DFT results

r²SCAN run on SrAu6Si2 in P4/mmm finished: mean Bader charge (Sr) = 1.44 e, mean Bader charge (Au) = -0.40 e, mean Bader charge (Si) = 0.47 e
r²SCAN run on ScNi5P in P4/mmm finished: energy of formation = -0.49 eV per atom
r²SCAN run on PtCuAu2 in P4mm finished: elastic constant (C11) = 239 GPa, elastic constant (C12) = 143 GPa, elastic constant (C13) = 168 GPa, elastic constant (C33) = 191 GPa, elastic constant (C44) = 50.8 GPa, elastic constant (C66) = 38.5 GPa
r²SCAN run on Sr2CuIn3 in Cm finished: field gradient Vzz (Cu) = 1.83 ×10²¹ V/m², field gradient's asymmetry (Cu) = 0.11, quadrupole coupling size (Cu) = 9.76 MHz, highest NQR line (Cu) = 4.89 MHz
r²SCAN run on Mg6Pt5Ga in Immm finished: absorption of a small sphere in water (400 to 700 nm) = 21 μm²/μm³, absorption of a small sphere in water (700 to 1350 nm) = 3.8 μm²/μm³
r2SCAN+rVV10 shifted to the HSE06 gap run on NiPS3 in R-3 finished: onset of direct absorption at 1 per μm = 3.06 eV, calculated onset above band gap = 0.13 eV, onset of direct absorption at 10 per μm = 3.11 eV, direct absorption at 589 nm = 0.00 per μm, efficiency of an ideal solar cell 0.5 μm thick by direct absorption = 3.7 %
r2SCAN+rVV10 run on CaSn3Te4 in I4/mmm finished: electrons per atom (filled shells, Sn 5s) = 1.9, band centre from the valence band top (filled shells, Sn 5s) = -6.59 eV, electrons per atom (filled shells, Sn 5p) = 1.9, electrons per atom (filled shells, Te 5s) = 1.8, band centre from the valence band top (filled shells, Te 5s) = -11.70 eV, electrons per atom (filled shells, Te 5p) = 4.6
r²SCAN run on HfTaC2 in P4/mmm finished: colour CIELAB (L*) = 59, colour CIELAB (a*) = 6, colour CIELAB (b*) = -6, colour CIELAB (C*) = 8
r²SCAN run on YCuSnSe3 in P21/m finished: electrons per atom (filled shells, Y 4d) = 1.9, electrons per atom (filled shells, Cu 3d) = 9.8, band centre from the valence band top (filled shells, Cu 3d) = -2.06 eV, electrons per atom (filled shells, Sn 5s) = 1.9, band centre from the valence band top (filled shells, Sn 5s) = -6.01 eV, electrons per atom (filled shells, Sn 5p) = 1.5
r²SCAN run on Na2(SH)(SeH) in Pmc21 finished: electron density of states mass = 0.42 m_e, effective density of conduction states at 300 K = 6.8e+18 per cm³, distance to the next conduction band = 0.77 eV, hole mass = 1.6 m_e, hole density of states mass = 3.9 m_e, effective density of valence states at 300 K = 1.9e+20 per cm³
r²SCAN run on Ag7Te in Fm-3m finished: nearest neighbours (Ag–Ag) = 2.98 Å, nearest neighbours (Ag–Te) = 2.98 Å
r²SCAN run on Mg6AgIn2 in C2/m finished: shear modulus = 19.9 GPa, Young's modulus = 52.6 GPa, Poisson ratio = 0.32, density = 4.16 g/cm³, hydrostatic bulk modulus = 48.2 GPa, universal anisotropy index = 0.37